Computed values

At the PBEsol ΔSCF on r²SCAN+rVV10 geometries level, an N atom (in C6H19HfN4; bonded to 2 H and N, and to Si of the surface) of the adsorbed product of the step O-Hf(NEtMe)3* + N2H4 → O-Hf(NEtMe)2(NHNH2)* + HNEtMe (earlier: Hf(NEtMe)4 binds at O-H and loses NEtMe as HNEtMe) on low-cristobalite SiO2 (101) facet terminated by single silanols at 4.9/nm² (θ = 0.61 nm⁻²) (remark: its lab check passed, but had no case like this; the product may have lower forms) shows a binding energy Eb of the nitrogen 1s level with respect to the vacuum level of the surface without adsorbates (calibrated to one measured line) of 406.55 eV.